DFT results

Mg4SnZnO6 (P2/m)
functional: SevenNet-l3i5 (machine-learned potential)
formation energy from the elements: -2.0 eV per atom